Simulation summary

harmonic transition-state theory on RPBE//rev-vdW-DF2 predicts that the reaction Ru(hfac)2(CO)2* + O* → Ru(hfac)(CO)2* + CF3C(O)2CHC(CF3)O* on Ru(0001) (hfac: hexafluoroacetylacetonate) (remark: only an estimate, as no saddle converged) has a common logarithm of the rate constant of the forward reaction in s⁻¹ per site, at 200 °C and unit coverages of 5.7, a common logarithm of the rate constant of the forward reaction in s⁻¹ per site, at 300 °C and unit coverages of 7.5, a common logarithm of the rate constant of the forward reaction in s⁻¹ per site, at 400 °C and unit coverages of 8.8 and a log10 kb (s⁻¹ per site, unit coverages) at 300 °C of 2.5.